Simulation summary

1. HfRuCoZn intermetallic [F4̄3m, No. 216]: HSE formation energy -0.26 eV per atom
2. CsKBrI [R3m, No. 160]: GGA-PBEsol formation energy -1.76 eV per atom
3. tantalum tungsten molybdenum phosphide TaW₂MoP₄ [Pmm2, No. 25]: SCAN formation energy -0.55 eV per atom
4. MgAl4As4Se [R3m]: TPSS (remark: doubtful: it includes the strain energy of another functional's geometry) formation energy -0.63 eV per atom
5. ZrInZn₂ intermetallic [P4/mmm, No. 123]: GGA-PBEsol formation energy -0.33 eV per atom
6. Li5PSe [P4/mmm]: GGA-PBEsol formation energy -0.90 eV per atom
7. hafnium zirconium nitride HfZr₂N₄ [Cm, No. 8]: SevenNet-l3i5 (machine-learned potential) formation energy -1.60 eV per atom
8. Ag₃Al₅ intermetallic [Cmm2, No. 35]: r²SCAN formation energy 0.01 eV per atom
9. SnWS4 [P-6m2]: RPA@r2SCAN formation energy -0.54 eV per atom
10. Ga₃Al₂N₂P₃ [I4̄m2, No. 119]: GGA-PBEsol formation energy -0.46 eV per atom
11. strontium cobalt oxide SrCoO₂ [P3₁21, No. 152]: SCAN+rVV10 (remark: doubtful: it includes the strain energy of another functional's geometry) formation energy -2.13 eV per atom
12. Pb₃Zn₃Te₅Se [Cm, No. 8]: r2SCAN+rVV10 formation energy -0.35 eV per atom